HSE06 gives a near-interface Si dangling-bond defect (two Ge neighbors, one O neighbor) in HfO2/SiO2/strained Si0.75Ge0.25(001) (lattice-matched in plane to Si) (0.4 Å into the Si0.75Ge0.25 from interface 4, the lower (001) face of Si0.75Ge0.25 against SiO2, total charge 0, reaction: Si-H + H2S → Si-SH + H2) (remark: one path at one site in one model; not checked against measurements) an energy of the initial state relative to the neutral passivated site alone and H2S in the gas of -0.22 eV.

r2SCAN predicts that 4H-SiC (P63mc) with Bi on 0.781% of the Si sites (3.8×10²⁰ cm⁻³) (periodic array of neutral dopants, site beside 4 C (quasi-cubic), at the undoped r2SCAN lattice, site symmetry 3m, no spin-orbit coupling) (remark: not checked against measurements; another form is close in energy, and other methods may prefer it) has a calculated mean energy of the majority-spin Bi s level in the gap (above the valence band edge) of 2.41 eV, a calculated bottom of the majority-spin Bi s level in the gap (above the valence band edge) of 2.16 eV, a calculated top of the majority-spin Bi s level in the gap (above the valence band edge) of 2.54 eV, a filling of the majority-spin Bi s level in the gap of 86 % and a share on Bi of the majority-spin Bi s level in the gap of 29 %.

ωB97M-V/SMD//B3LYP-D4 predicts that Si–O bond cleavage in the zirconium silicate cluster model SiF3–OZr(OH)3 by F⁻ in aqueous solution (3 additional explicit H₂O, etchant at 1 mol L⁻¹, associative reaction path) (remark: this method missed its lab check; includes the metal's uptake of water; the metal may hold too few waters; forms with a further bridge, which can be much lower, were left out) has an electronic energy of the reactant complex relative to the separated reactants of -117.8 kJ/mol, an electronic energy of the first transition state relative to the separated reactants (Si-F forms) of -113.2 kJ/mol, an electronic energy of the first intermediate relative to the separated reactants (adduct) of -145.0 kJ/mol, an electronic energy of the second transition state relative to the separated reactants (2 H transfers) of -84.3 kJ/mol, an electronic energy of the second intermediate relative to the separated reactants (adduct) of -123.0 kJ/mol and an electronic energy of the third transition state relative to the separated reactants (Si-O forms and H transfer) of -104.4 kJ/mol.

PBE0-D3(BJ)//ωB97X-D3(BJ) predicts that the gas-phase oxidative addition IrCp(CO) + HBr → IrHCpBr(CO) (remark: the same calculation in ωB97M-V missed its lab check on transition metals' reaction enthalpies; strong spin-orbit coupling is left out) has a reaction enthalpy at 298 K of -260.2 kJ/mol.

PBEsol on r²SCAN geometries gives substitutional rhenium on an tantalum site in a-Ta50N32O18 (mean value over the sites sampled) (remark: not checked against measurements; a learned potential made the glass) a substitution energy (against bulk Re and bulk Ta) of 1.35 eV.

rev-vdW-DF2 with HSE06 band edges predicts that substitutional ruthenium on the silicon site (Ru_Si) in zircon-type ZrSiO4 (using elemental reference phases for the atomic chemical potentials) (remark: not checked against measurements) has a formation energy with Fermi level in mid gap of 8.72 eV and a most stable charge with Fermi level in mid gap of 0.00 e.

DD-r²SCAN predicts that a missing nitrogen atom (v_N) in boron nitride (F-43m, cubic) (N↑ − N↓ equivalent to 1 μB at q = 0 and 0 μB at q = -1) (remark: a lower electronic state was found; such values missed their lab check) has an emission width at 0 K (hole capture at charge -1) of 0.90 eV.

r²SCAN on HSE06 geometries predicts that the boron-carbon pair (B_C–C_i) in diamond (carbon) (charge 0, spin 1/2, about Cs symmetry, nucleus: B with 5 C at 1.54 to 1.89 Å, part of the defect, 1.54 Å from the atom with the most spin) (remark: in a test radical the isotropic part was over 25% off the all-electron value) has an isotropic ¹¹B hyperfine coupling a of -19.9 MHz and an axial ¹¹B hyperfine coupling b (A∥ = a + 2b) of 1.97 MHz.

r²SCAN+rVV10 on r²SCAN geometries predicts that the recoil ejection of SiBr from the surface of clean Si(100)-p(2×2) buckled-dimer surface after addition of 6.8 Br atoms per nm² (surface-normal impulse toward the vacuum on all of SiBr, linked to the slab by 3 Si–Si bonds, its Si located 2.10 Å below the uppermost atom, 1.18 nm² cell at 0 K) (remark: the same calculation in r2SCAN missed its lab check on differences between elements' cohesive energies) has a frozen-atom removal energy (to take neutral SiBr far away with every atom frozen) of 6.52 eV.

PBEsol ΔSCF on r²SCAN+rVV10 geometries predicts that a Ta atom (in Cl4Ta; bonded to 4 Cl, and to 3 Rh of the surface) of the adsorbed product of the step TaCl5 → TaCl4* + Cl* on bare Rh(111) (coverage 1.01 per nm²) (remark: its lab check passed, but had no case like this; its calibration, in a metal, may not carry over; the product may have lower forms; less sure for a transition metal in a compound) has a core-level Ta 4f7/2 binding energy (from the Fermi level, calibrated to one measured line) of 24.06 eV.

HSE06 ΔSCF on r²SCAN+rVV10 geometries predicts that a Ge atom (in GeH3; bonded to 3 H, and to O of the surface) of reacted GeH4 (split into GeH3 (on O) and H (on Hf)) on HfO2(001) (monoclinic, clean surface) (adsorbate coverage of 0.95 per nm²) (remark: its lab check passed, but had no case like this; the surface is metastable, as it has a lower form; a 3p hole stands in for the 3d one; other products may be lower) has a core-level Ge 3d5/2 binding energy (from the vacuum level of the adsorbate-free surface, calibrated to one measured line) of 36.67 eV.

r²SCAN ΔSCF predicts that an O atom (neighbours Ga at 1.84 Å (which has 4 O), Ga at 1.92 Å (4 O), Ga at 1.93 Å (4 O); 2.0 Å from the defect) at an O vacancy holding one H (charge +1; as H on metal; the missing O was bonded to 3 Ga; nearest metals Ga at 1.9 Å, Ga at 2.0 Å, Ga at 2.3 Å, Ga at 3.4 Å and Ga at 3.4 Å) in amorphous Ga-Zn-O with Ga:Zn = 5:1 (remark: not checked against measurements; a learned potential made the glass; without the cell's charged background, about 0.2 eV higher per unit of positive charge) has a core-level O 1s binding-energy shift (relative to its element's mean in the defect-free film) of 0.55 eV.

RPBE//r²SCAN+rVV10 gives the reaction Mg(dmae)* + Hdmae(g) → Mg(dmae)2* + H* (on O) (dmae = 2-dimethylaminoethoxide) at a top Mg atom (originally bonded to 5 O) on clean (100) surface of MgO (1.41 nm^2 surface supercell) (remark: not checked against measurements; a state may be metastable; crowded by its periodic images) a reaction energy of the ligand's uptake of 0.40 eV.

rev-vdW-DF2 gives the reaction C6H6* → cyclo[CCHCHCHCHCH]* + H* on Si/Ti-terminated C54-TiSi2(131) (axes a < b < c) a C-H distance in the transition state (breaking bond) of 1.67 Å, a magnitude of the transition state's imaginary frequency (rigid slab) of 945 cm-1, a net Bader charge on the adsorbate in the transition state of -0.98 e and a zero-point correction to the forward barrier of -0.20 eV.

dielectric-dependent r²SCAN hybrid on r²SCAN geometries gives Li interstitial at the C core of the vacancy-type Frank partial in silicon carbide (P63mc, hexagonal) (4H polytype, b = 1/4[0001], line direction ⟨11-20⟩, fault plane (0001), lowest-energy core found, one defect every 12.3 Å along the line) (remark: the same calculation in r2SCAN missed its lab check in Si) a binding energy to the dislocation (positive if they attract, Fermi level at mid-gap, charge 0 at the core and +1 in the bulk) of 1.69 eV.

HSE06 gives the hafnium-tantalum pair (Hf_Zr–Ta_Zr) in baddeleyite (zirconia) (charge 0, spin 1/2, about C1 symmetry, nucleus: O with 1 Ta at 2.15 Å and 3 Zr at 2.18 to 2.29 Å, 2.15 Å from the atom with the most spin) an isotropic ¹⁷O hyperfine coupling a of 1.61 MHz, an axial ¹⁷O hyperfine coupling b (A∥ = a + 2b) of -4.16 MHz, a quadrupole coupling eQVzz/h of ¹⁷O of -1.19 MHz, a field-gradient asymmetry η of 0.34, a net spin on the atom (in its Voronoi cell) of 0.043 electrons and a net p spin on the atom (in its PAW sphere) of 0.009 electrons.

HSE06 at r²SCAN's lattice predicts that the magnesium-silicon pair (Mg_Ga–Si_Ga) in zinc-blende gallium arsenide (charge 0, Cs symmetry, local vibrational mode: the highest of 6) has a harmonic wavenumber (64-site cell, one k-point) of 401 cm-1.

HSE06 ΔSCF on r²SCAN+rVV10 geometries predicts that a C atom (in C2H6N; bonded to 3 H and N; C-N 1.45 Å; one of 2 alike) of the adsorbed product of the step Hf(NMe2)3* → Hf(NMe2)2* + NMe2* (earlier: Hf(NMe2)4 dissociates at its bond to NMe2) on pristine am-InGaZnO4 surface (adsorbate coverage of 0.86 per nm²) (remark: its lab check passed, but had no case like this; one small patch, and a learned potential made the glass; the product may have lower forms) has a core-level C 1s binding energy (from the vacuum level of the adsorbate-free surface, calibrated to one measured line) of 291.01 eV.

LAK on r²SCAN geometries gives an In atom (neighbours O at 2.06, 2.15, 2.21 and 2.27 Å; H at 2.25 Å; nearest metal In at 3.03 Å; 2.02 Å from the defect) with the most spin in its sphere at an O vacancy holding one H (charge 0; as H on metal; the missing O was bonded to 3 In and 1 Zn; nearest metals In at 2.0 Å, In at 2.1 Å, In at 2.4 Å, Zn at 2.5 Å and Zn at 3.5 Å) in amorphous In-Ga-Zn oxide (In:Ga:Zn = 2:1:1) (remark: not checked against measurements; a learned potential made the glass; it may ionize in a larger cell; the isotropic part lacks core polarization; this form is never the stable one in HSE06) an isotropic ¹¹⁵In hyperfine coupling of 2380 MHz, a principal ¹¹⁵In hyperfine value (smallest in size) of 2309 MHz, a principal ¹¹⁵In hyperfine value (middle in size) of 2313 MHz and a principal ¹¹⁵In hyperfine value (largest in size) of 2517 MHz.

TASK gives a Ga vacancy near the interface of an Al2O3 layer on an In0.5Ga0.5As(110) substrate (distance 9.1 Å into In0.5Ga0.5As from interface 2, (110) lower face of In0.5Ga0.5As meeting Al2O3, site coordinated by 4 As) (remark: one site in one model; the defect moves or rebonds away from this site; the same calculation in HSE06 missed its lab check) an effective correlation energy U (charge +2) of -0.81 eV, an effective correlation energy U (charge +1) of 1.68 eV, an effective correlation energy U (charge 0) of -0.32 eV and an effective correlation energy U (charge -1) of -0.27 eV.

r²SCAN+rVV10 predicts that the band of the Si-O stretch of OH bonded to Si (mixed with the motion of the slab's own bonds; the 3rd highest in wavenumber of 3 such; one mode per cell) at the reacting site after the step O-H* + HfCl4 → O-HfCl3* + HCl on α-quartz SiO2(10-10) with 7.6 vicinal silanols per nm² (supercell cross-section 1.3 nm²) (remark: not checked against measurements; the product may have lower forms) has an infrared intensity (per cell, field normal to the surface) of 3.9 km/mol.

r²SCAN+rVV10 gives an NbOI2-type monolayer of NbOCl2 (at +4% strain along the halogen-bridged axis with the other axis held, relaxed from a polar start) (remark: not checked against measurements) a 2D stress along the metal-oxygen chain axis (positive if tensile) of 0.24 N/m and a 2D stress along the halogen-bridged axis (positive if tensile) of 2.75 N/m.

HISS predicts that the fluorine-germanium pair (F_N–Ge_Ga) in wurtzite gallium nitride (P63mc, hexagonal) (N↑ − N↓ equivalent to 1 μB at q = +2 and 0 μB at q = +1) (remark: one charge is never the lowest (negative U); the pair isn't bound at some charges; such values missed their lab check) has a vertical emission energy if radiative (electron capture at charge +2) of 1.07 eV, a vertical photoionization energy (electron release from charge +1) of 3.27 eV, a vertical emission energy if radiative (hole capture at charge +1) of 0.79 eV and a vertical photoionization energy (hole release from charge +2) of 2.99 eV.

PBE0-D3(BJ)//ωB97X-D3(BJ) gives the gas-phase dissociative ionization e⁻ + SbH2(OSiMe3) → SbH(OSiMe3)⁺ + H + 2 e⁻ (remark: not checked against measurements) a thermochemical threshold energy at 0 K of 10.14 eV.

LAK on r²SCAN geometries predicts that an O atom (bonded to 1 Ga and 2 Zn; 3.30 Å from the defect) at an O vacancy with one H 3.4 Å away (charge -1; as H on metal; the missing O was bonded to 1 Ga and 3 Zn; the metals nearest to the vacant site are Zn at 1.5 Å, Ga at 1.6 Å, Zn at 2.8 Å, Zn at 3.3 Å and Zn at 3.4 Å) in a-InGaZnO (In:Ga:Zn = 1:1:2) (remark: such values missed their lab check; a learned potential made the glass; metals trap two of the electrons, and in HSE06 such forms are almost never as stable as charge +1) has a quadrupole coupling C_Q of ¹⁷O of 4.80 MHz.

r2SCAN gives interstitial N at the threading mixed (a+c) dislocation in AlN (P63mc) (Burgers vector 1/3⟨11-23⟩, line along [0001], glide plane (1-100), lowest core structure found, one defect per 10.0 Å of line) (remark: not checked against measurements) a transition level above the bulk valence band (+2/+1, at the core) of 0.94 eV, a transition level above the bulk valence band (+1/0, at the core) of 1.27 eV, a transition level above the bulk valence band (0/-1, at the core) of 1.50 eV, a transition level above the bulk valence band (-1/-2, at the core) of 3.27 eV, a transition level above the bulk valence band (-2/-3, at the core) of 3.44 eV and a transition level above the bulk valence band (+1/0, in the bulk) of 1.67 eV.

HSE06 gives substitutional arsenic on the gallium site (As_Ga) in β-gallium oxide (C2/m, monoclinic) (charge +1, spin 1/2, on the Ga site with 4 O at a mean 1.84 Å, about Cs symmetry, nucleus: Ga with 6 O at 1.91 to 2.10 Å, 3.52 Å from the atom with the most spin, mean of 2 alike) (remark: this charge is never the stable one; the isotropic part lacks core polarization) a principal ⁶⁹Ga hyperfine value (smallest in size) of 23.0 MHz, a principal ⁶⁹Ga hyperfine value (middle in size) of 23.1 MHz and a principal ⁶⁹Ga hyperfine value (largest in size) of 30.4 MHz.

r2SCAN predicts that one S atom captured by the Rh monovacancy in rhodium aluminide (Pm-3m, cubic) (S with 8 Al and 5 Rh neighbors) (remark: rough, from a coarse k-mesh) has a relaxation volume of 6.0 Å³.

HSE06 ΔSCF gives an Al atom (bonded to 4 N at 1.85 to 1.88 Å; 1.9 Å from the defect's centre; 1.5 Å into the Al0.25Ga0.75N from the interface at the N face (000-1) of Al0.25Ga0.75N) at an N dangling bond (backed by two Ga and one Al) (charge 0; spin moment 1 μB; 1.1 Å into the Al0.25Ga0.75N from the interface at the N face (000-1) of Al0.25Ga0.75N) in a stack of slab of Al0.25Ga0.75N with SiO2-covered polar faces (remark: atoms' shifts narrowly missed their lab check; one small model of the interface; the mean of any spin-split line; the frozen core made Al's shifts 12% off in test molecules) a core-level Al 2p binding-energy shift (relative to the mean line inside the Al0.25Ga0.75N without the defect) of -0.14 eV.

LAK on r²SCAN geometries predicts that InN (P63mc) with O on 2.78% of the N sites (8.9×10²⁰ cm⁻³) (periodic array of neutral dopants, at the undoped r2SCAN lattice, no spin-orbit coupling) (remark: not checked against measurements) has a Fermi level above the conduction band edge of 1.510 eV.

HSE06 on r²SCAN geometries predicts that a Ga atom (bonded to 4 O; 3.31 Å from the defect) at interstitial H (charge -1; as H on metal; nearest metals Ga at 1.6 Å, Ga at 1.8 Å, Zn at 2.8 Å, Ga at 3.1 Å and In at 3.2 Å) in a-InGaZnO (In:Ga:Zn = 1:4:1) (remark: such values missed their lab check; a learned potential made the glass; usually not the lowest form at this charge) has a quadrupole coupling C_Q of ⁷¹Ga of -15.5 MHz.

HSE06-D3(BJ) on r²SCAN+rVV10 geometries predicts that a bilayer of WSSe (Se-W-S from the bottom) on WSSe (S-W-Se from the bottom) midway between AbA BcB and AbA CaC stacking (under a vertical pressure of 4 GPa, sites lettered from the bottom, anions in capitals) (remark: not checked against measurements; sensitive to the layer spacing, which this method didn't relax) has an energy (enthalpy) relative to AbA BcB stacking of 51.43 meV per unit cell.